compound & system & method & remark & ε(+6/+5) − E_VBM, a-InGaZnO₄ [eV] \\
\hline
N replacing O, plus added F, near the interface of an amorphous SiO₂ layer on amorphous InGaZnO₄ & 6.5 Å from interface 1 on the amorphous InGaZnO₄ side & DFT-r2SCAN & one site in one model; a metastable level in HSE06; the glass itself may hold the carrier; includes a wider rearrangement of the stack; an unsure charge correction; the same calculation in HSE06 missed its lab check & 0.89 \\